C₁₄H₁₂BrNO in P1̄, #2 by r²SCAN+rVV10 -> stiffness coefficient c45 2.7 GPa, stiffness coefficient c46 -0.9 GPa, stiffness coefficient c56 -0.3 GPa
CaRh6SiP3 in P-6m2 by DFT (r2SCAN) -> stiffness coefficient c11 347 GPa, stiffness coefficient c12 131 GPa, stiffness coefficient c13 166 GPa, stiffness coefficient c33 292 GPa, stiffness coefficient c44 47.4 GPa
K₂NaCrCl₆ in Fm3̄m, #225 by r²SCAN+U+rVV10 -> splitting between the top valence band and the next same-spin band 0.00 eV
Y₂FeGa₆ in Fm3̄m, #225 by DFT (r2SCAN) -> magnetization 0.16 T, spin polarization at the Fermi level -26 %
Th₂Ni₂Te in C2/m, #12 by DFT (r2SCAN) -> Vzz(Th) -10.0 ×10²¹ V/m², asymmetry parameter of the electric field gradient at Th 0.41, Th quadrupolar coupling constant CQ (absolute value) 753 MHz, highest NQR transition frequency for Th 219 MHz, Vzz(Ni) 8.23 ×10²¹ V/m², asymmetry parameter of the electric field gradient at Ni 0.86
NaMgHgF5 in C2/c by hybrid DFT (HSE06) -> theoretical band gap 4.52 eV
Ba₃SrPt in C2/m, #12 by r²SCAN+rVV10 -> shear modulus G 5.3 GPa, modulus of elasticity in tension 13.9 GPa, Poisson's ratio ν 0.31, volumetric mass density 4.54 g/cc, bulk modulus under hydrostatic loading 11.9 GPa, universal anisotropy index A^U 6.1
Mn₂GaCrO₆ in P1, #1 by r²SCAN+U -> bulk/shear modulus ratio 2.68, P-wave velocity VP 7.50 km s⁻¹, speed of sound (transverse waves) 3.74 km s⁻¹, average speed of sound 4.20 km s⁻¹, Debye temperature θD 581 K, minimal lattice thermal conductivity (k_min) 1.8 W m⁻¹ K⁻¹
C12H12Cl2N2Zn in P21/m by hybrid DFT (HSE06) -> theoretical band gap 3.75 eV
C₁₀H₂₆Cl₂MgN₆O₈ in P1̄, #2 by r²SCAN+rVV10 -> electron occupation of the 2p subshell per oxygen atom 5.0, normalized first moment of the occupied O 2p projected density of states about the VBM -4.02 eV, electron occupation of the 3p subshell per chlorine atom 5.7, normalized first moment of the occupied Cl 3p projected density of states about the VBM -1.25 eV
SrBi2 in P21/m by r²SCAN+rVV10 -> λ at the reflectance dip 500 nm, reflectance at the dip 53 %
Co₃FeS₈ in R3̄, #148 by DFT (r2SCAN) (remark: metallic, and in good metals electrons carry most of the heat) -> bulk/shear modulus ratio 1.54, P-wave velocity VP 6.87 km s⁻¹, speed of sound (transverse waves) 4.05 km s⁻¹, average speed of sound 4.49 km s⁻¹, Debye temperature θD 556 K, minimal lattice thermal conductivity (k_min) 1.4 W m⁻¹ K⁻¹